Calculated properties

1. splitting of CCHCHC(C)CCHO* into co-products CCHCHC(C)C* and HCO* on the (0001) face of ruthenium: rev-vdW-DF2 (remark: not checked against measurements) reaction energy with each species adsorbed separately 0.17 eV
2. the reaction Mo(Cp)* → Mo* + (Cp)* on Mo(111): rev-vdW-DF2 (remark: this method puts whole depositions too far uphill) reaction energy with each species adsorbed separately 0.50 eV